TiO2 (I41/amd), temperature: 300 by Boltzmann equation in PET-MAD, on a structure that the potential relaxed and DFT didn't => mean lattice thermal conductivity at 300 K by the Boltzmann equation in a learned potential 8.26 W/(m K), lattice thermal conductivity in its best direction at 300 K by the Boltzmann equation in a learned potential 9.99 W/(m K), lattice thermal conductivity in its worst direction at 300 K by the Boltzmann equation in a learned potential 4.79 W/(m K), ratio of the best direction's lattice thermal conductivity to the worst's at 300 K by the Boltzmann equation in a learned potential 2.09, mean lattice thermal conductivity with one isotope of each element at 300 K by the Boltzmann equation in a learned potential 8.28 W/(m K), mean width of the phonons, as a share of their frequency, at 300 K by the Boltzmann equation in a learned potential 4.60 %; vs lab value: TiO2 (phase not stated): thermal conductivity 8.4 W/(m K) (300 K, not direction-resolved)
VOCl (I4/m) by r2SCAN+U (remark: the magnetic order is undecided) => largest atomic moment 1.51 μB, magnetisation 0.48 T, lead of parallel spins over the best other order 1 meV per magnetic atom; vs lab value: VOCl (orthorhombic, Pmmn): ordered moment 1.48 μB (for V, 4 K)